DFT results

Formula & Space group & Theory & Remark & Result \\
\hline
tetragonal Ni$_{5}$SnS & P4/mmm, no. 123 & r2SCAN & - & magnetization M 0.10 μB per atom \\
AsSe2 & P21 & r2SCAN+rVV10 shifted to the HSE06 gap & - & static refractive index n(0) 3.23; high-frequency dielectric constant ε$_{∞}$ 10.4; refractive index at 589 nm 3.89; static electronic birefringence 0.174; birefringence Δn at 589 nm 0.283; optical absorption edge at 1 μm⁻¹ (direct transitions only) 1.47 eV \\
rhombohedral Ca$_{3}$Y$_{3}$ScSe$_{8}$ & R-3m, no. 166 & r2SCAN+rVV10 & metallic, and in good metals electrons carry most of the heat & bulk modulus divided by modulus of rigidity 1.55; longitudinal wave speed c$_{L}$ 4.94 km s⁻¹; transverse speed of sound 2.91 km s⁻¹; v$_{m}$ 3.23 km s⁻¹; Θ$_{D}$ 326 K; glass limit of κ$_{lat}$ 0.69 W m⁻¹ K⁻¹ \\
orthorhombic CaV$_{2}$O$_{4}$ & Fddd, no. 70 & r2SCAN+U & - & electron effective mass m* 4.30 m₀ \\